Calculated properties

| formula | space group | theory | result |
|---|---|---|---|
| Tm2CrS4 | Pca21 | DFT-r2SCAN | electron mass (along b) 0.33 m_e; electron mass (along a) 1.1 m_e; electron mass (along c) 1.2 m_e |
| Ag-Zn-Sn compound Ag12Zn3Sn | P4/mmm | DFT-r2SCAN | formation energy 0.01 eV/atom |
| Ca2BiZnO5 | Cmc21 | DFT-r2SCAN | field gradient Vzz (Bi) -18.7 ×10²¹ V/m²; field gradient's asymmetry (Bi) 0.09; quadrupole coupling size (Bi) 191 MHz; highest NQR line (Bi) 31.8 MHz; field gradient Vzz (Zn) -3.18 ×10²¹ V/m²; field gradient's asymmetry (Zn) 0.61 |
| radium magnesium ruthenium hydride (RaMg2RuH8) | P42/mmc | DFT-r2SCAN | distance to the next valence band 0.00 eV |